First-principles data

The band of the antisymmetric Ti-Cl stretch of Cl bonded to Ti (mixed with the bend of OH bonded to Hf and Ti; Hf-O stretch of OH bonded to Hf and Ti; the higher in wavenumber of 2 such; one mode per cell) at the reacting site after the step Hf-O-H* + TiCl4 → Hf-O-TiCl3* + HCl (earlier: HfCl4 binds at O-H and loses Cl as HCl, then H2O replaces the grafted group's Cl with OH, releasing HCl (three times)) on α-cristobalite SiO2(101) with 4.9 single silanols per nm² (1.6 nm² cell) was studied in rev-vdW-DF2 (remark: such values missed their lab check in r2SCAN+rVV10; the product may have lower forms), where its harmonic wavenumber equals 480 1/cm.

the N-decorated Σ9 (114)[1-10] symmetric tilt grain boundary in fcc Rh (interstitial solute, N/A = 0.82 nm⁻²) was studied in LAK + Landauer transport (remark: the same calculation in r2SCAN missed its lab check on pure metals' clean boundaries; may not be converged), where its ΔγGB (specific resistance change from the clean GB) equals 0.051 fΩ m², its ASR (area-specific resistance) equals 0.450 fΩ m², its average probability of electron reflection equals 51.8 % and its Landauer conductance per unit area equals 1.152 ×10¹⁵ S/m².

A Zn atom (bonded to 4 O at 1.93 to 2.01 Å) in amorphous InZnO_x (In/Zn = 2/1) (pristine, quenched model 5) was studied in HSE06 on r2SCAN geometries (remark: such values missed their lab check; a learned potential made the glass; the sign means little, as η is near 1), where its electric quadrupole interaction constant C_Q(⁶⁷Zn) equals -14.4 MHz.

sodium-doped ZnTe (F-43m) with a dopant concentration of 5.6×10²⁰ atoms/cm³ (3.12% of the zinc replaced) (periodic doping, neutral charge state, lattice vectors held at pristine r2SCAN+rVV10 values, SOC off) was studied in TASK on r2SCAN geometries (remark: the same calculation in HSE06 missed its lab check), where its theoretical shift in band-gap energy when the undoped host is given as many holes, balanced by a uniform negative background charge equals 0.012 eV, its absorption-edge upshift ΔE (undoped host + jellium, same hole concentration p) equals 0.293 eV, its hole effective mass from the plasma frequency (undoped host in jellium, same p) equals 0.520 m0 and its unscreened free-carrier plasma energy of the dopant-free host under p-type jellium doping to the same carrier concentration equals 1.21 eV.

Within r2SCAN on HSE06 geometries, a pair made of substitutional Be on the Ga site and substitutional Al on the Ga site in β-Ga2O3 (charge +1, spin 1, on the Ga site with 4 O at a mean 1.84 Å and the Ga site with 6 O at a mean 2.00 Å, about C1 symmetry, nucleus: Ga with 6 O at 1.91 to 2.18 Å, 2.18 Å from the atom with the most spin) is found to have an e²qQ/h for ⁶⁹Ga of 25.6 MHz and a Voronoi spin population of the atom of -0.006 electrons.

Within B2GP-PLYP-D3(BJ)//ωB97X-D3(BJ), the gas-phase dissociative electron attachment e⁻ + Zr(OMe)4(SMe2) → Zr(OMe)4⁻ + Me2S (remark: not checked against measurements) is found to have a thermodynamic threshold energy at 0 K of 1.07 eV.

Au on Si's site next to interstitial C in diamond cubic Si in Fd-3m (net spin 0 μB at charge -1 and 1 μB at charge -2) was studied in r²SCAN (remark: the same atoms are lower as another defect; the spin is unsure; may be a broken-symmetry spin state; one charge would lose its carrier to a band; such values missed their lab check), where its emission linewidth at 0 K for hole capture by the -2 charge state equals 0.09 eV.

Within LAK ΔSCF on r2SCAN geometries, a Ga atom (neighbours O at 1.83, 1.87, 1.97, 1.99 and 2.03 Å; nearest metal Ga at 2.92 Å; 2.38 Å from the defect) at interstitial H (charge +1; as a hydroxyl; nearest metals Ga at 2.3 Å, Ga at 2.4 Å, Ga at 2.5 Å, Ga at 2.6 Å and Ga at 3.4 Å) in amorphous Ga-Zn oxide (Ga:Zn = 5:1) (remark: not checked against measurements; a learned potential made the glass; includes a lasting rearrangement of the glass; without the cell's charged background, about 0.2 eV higher per unit of positive charge) is found to have a Ga 2p binding energy relative to the average for gallium in the defect-free film of 0.17 eV.

interstitial O near the a-Al2O3/a-In3GaZn2O8 interface (7.3 Å into amorphous In3GaZn2O8 from interface 2, bonded to 1 In + 1 O + 1 Zn at charge +2 and to 2 In + 2 Zn at charge -2) was studied in HSE (remark: one site in one model; the glass itself may hold the carrier; this method missed its lab check; includes rebonding), where its mass-weighted structural difference between the equilibrium geometries in charge states 0 and -2 equals 14.5 amu^½ Å.

Within rev-vdW-DF2, an isolated W atom on the clean (10-10) surface of wurtzite-phase ZnO (remark: the same calculation in r2SCAN+rVV10 missed its lab check on metal adatoms; a lower site may have been missed; the adatom is metastable, as it's lower once it enters or rearranges the surface) is found to have an adsorption energy referenced to the isolated gas-phase atom (negative if bound) of -3.886 eV.

Within r²SCAN, a pair made of substitutional W on the Hf site and substitutional Al on the Hf site in HfO4Zr in Pc (ordered alloy, lowest-energy configuration for each charge state) (remark: not checked against measurements) is found to have a relaxation volume in charge state 0 of -6.5 Å3.

A pair made of substitutional Mg on the Al site and substitutional C on the Al site in corundum (Al2O3) (lowest-energy configuration for each charge state) was studied in r²SCAN (remark: the supercell may bias an open shell's anisotropy; not checked against measurements), where its lowest diagonal component of the elastic dipole tensor in its principal axes, for charge state +1 and a Fermi level at the valence band edge (positive if it swells the crystal) equals 1.3 eV, its median eigenvalue of Pij for q = +1 and EF = Ev (positive = lattice expansion) equals 5.7 eV and its P1 in the +1 charge state for EF = Ev (elastic dipole principal values ordered P1 ≥ P2 ≥ P3, positive for dilatation of the crystal) equals 23.4 eV.

the product adduct Zr(N(CH3)2)Cl3···Al(N(CH3)2)2Cl of the gas-phase ligand exchange between ZrCl4 and Al(N(CH3)2)3 (singlet spin state) was studied in r2SCAN-D4//ωB97X-D3(BJ) (remark: not checked against measurements), where its enthalpy relative to the separated reactants at 298 K equals -182.6 kJ/mol.

C in an interstitial position in cubic O3Sc2 in Ia-3 (at the global minimum of its migration energy profile) was studied in HSE (remark: a rival form or path lies close; not checked against measurements), where its lowest diagonal component of the elastic dipole tensor in its principal axes, for charge state -2 and a Fermi level at the valence band edge (positive if it swells the crystal) equals 8.6 eV, its median eigenvalue of Pij for q = -2 and EF = Ev (positive = lattice expansion) equals 9.6 eV and its P1 in the -2 charge state for EF = Ev (elastic dipole principal values ordered P1 ≥ P2 ≥ P3, positive for dilatation of the crystal) equals 22.0 eV.

Within r2SCAN+rVV10, the band of the Hf-O stretch of OH bonded to Hf (one mode per cell) at the reacting site before the step O-H* + TaCl5 → O-TaCl4* + HCl on OH-covered monoclinic HfO2(-111) (2.3 terminal OH nm⁻², 2.3 bridging OH nm⁻²) (1.3 nm² surface cell) (remark: not checked against measurements; less sure, as it couples to atoms that were held) is found to have an IR intensity per cell from the dynamic dipole normal to the surface of 27 km/mol.

Within r²SCAN, a Ga atom (bonded to 4 O; 2.38 Å from the defect) at an O vacancy holding one H (charge +1; as H on metal; the missing O was bonded to 1 In, 2 Ga and 1 Zn; nearest metals Ga at 2.0 Å, Zn at 2.1 Å, In at 2.3 Å, Ga at 2.4 Å and Ga at 3.4 Å) in In-Ga-Zn oxide (amorphous, 2:3:1 metal atomic ratio) (remark: not checked against measurements; a learned potential made the glass; includes a lasting rearrangement of the glass; without the cell's charged background, about 0.2 eV higher per unit of positive charge; with the core hole its sign may differ) is found to have a Ga 1s XPS binding energy shift (initial-state approximation) referenced to the mean of all Ga sites in the defect-free film of -0.21 eV and a Ga 1s binding energy shift without final-state effects, relative to the same atom in the absence of the defect of -0.12 eV.

gaseous BiI2 (name: bismuth diiodide) was studied in binary-encounter-Bethe (BEB) theory on G0W0 levels//ωB97X-D3(BJ) (remark: this method missed its lab check), where its maximum total electron-impact ionization cross section equals 17.0 Å².

the elementary step *HCOOH → *CHOH + *O on Ir(211) in the presence of 1.6 adsorbed MeCp per nm² (supercell area of 1.82 nm²) was studied in r2SCAN+rVV10//rev-vdW-DF2 (remark: the same calculation in rev-vdW-DF2 missed its lab check on clean surfaces' barriers), where its transition-state energy relative to the adsorbed reactant equals 0.61 eV and its reverse activation energy relative to the separately adsorbed products equals 1.33 eV.

Within ωB97M-V//ωB97X-D3(BJ), the gas-phase reaction of Ru(CH2CHCHCH2)(CO)2 with H2O giving the oxidative-addition product RuH(CH2CHCHCH2)(OH)(CO)2 is found to have a transmission coefficient κ (Eckart tunneling, highest TS, 100 °C) of 2.4, a transmission coefficient κ (Eckart tunneling, highest TS, 200 °C) of 1.7, a transmission coefficient κ (Eckart tunneling, highest TS, 300 °C) of 1.4 and a transmission coefficient κ (Eckart tunneling, highest TS, 400 °C) of 1.3.

Within r²SCAN, substitutional Ru on the Ga site in CuAu-I ordered As2GaIn in P-4m2 (net charge +1 e, In/Ga ordering on alternate (001) planes, unlike the near-random real alloy) (remark: such values missed their lab check, which had only other elements; one k-point can split like atoms by about 0.3 eV) is found to have an initial-state Ga 2p core-level binding energy shift relative to the pristine crystal for an atom 4.1 Å from the defect center of 0.19 eV, an initial-state In 3d core-level binding-energy shift relative to the perfect crystal, averaged over 2 atoms 4.1 Å from the defect center of 0.21 eV, an initial-state Ga 2p core-level binding-energy shift relative to the perfect crystal, averaged over 3 atoms 4.2 Å from the defect center of 0.18 eV and an initial-state In 3d core-level binding-energy shift relative to the perfect crystal, averaged over 6 atoms 4.2 Å from the defect center of 0.20 eV.

Within rev-vdW-DF2, the band of the scissor of NH2 bonded to Si (4 modes per cell) at the reacting site after the step N-H* + SiMe3(NMe2) → N-SiMe3* + HNMe2 on amorphous Si3N4 slab bearing 4.3 NH2 and 4.3 NH per square nanometer of surface (1.2 nm² surface cell) (remark: such values missed their lab check in r2SCAN+rVV10; one small patch, and a learned potential made the glass; the product may have lower forms) is found to have a harmonic freq. (intensity-weighted avg.) of 1509 1/cm.

Within ωB97M-V/SMD//B3LYP-D4, Ti–O bond cleavage in Ti(OH)3-OTi(OH)3 (a cluster model of TiO2) by H3PO4 in aqueous solution (microsolvated by 4 extra waters, 1 mol/L etchant, metal binds the entering ligand first) (remark: this method missed its lab check; includes the metal's uptake of water; the metal may hold too few waters; forms with a further bridge, which can be much lower, were left out) is found to have a ΔE_elec of the reactant complex vs. separated reactants of -116.7 kJ/mol, an electronic energy of the first transition state (Ti-O bond formation) relative to the separated reactants of -110.2 kJ/mol, an electronic energy of the uncleaved intermediate with a new non-water group attached to the metal, relative to the sum of the isolated reactant energies of -143.8 kJ/mol, an electronic energy change from the isolated reactants to transition state 2 (Ti-O bond dissociation) of -95.0 kJ/mol and an electronic energy of the product complex relative to the isolated reactants of -94.3 kJ/mol.

polar orthorhombic (Pca21) Hf0.5Zr0.5O2 ((101) film at +3% biaxial strain, one quasi-random Hf16Zr16O64 cell, uniform polarization reversal with the polar and spacer layers swapping roles) was studied in GGA-PBEsol (remark: not checked against measurements), where its c-axis spontaneous polarization, half the polarization change on switching equals 43.8 μC/cm2.

An ordered monolayer of the carboxylic acid C7HF5O2 (R-COOH → RCOO* + H*, R = pentafluorophenyl, H* on a surface anion) on clean monoclinic WO3(001) was studied in optB88-vdW on rev-vdW-DF2 geometries (remark: this kind of calculation missed its lab check; at one density or more, protons moved, so the layer isn't quite the equation's product), where its surface density that minimises the energy per molecule, of the two values 1.84 and 3.69 equals 3.69 molecules/nm².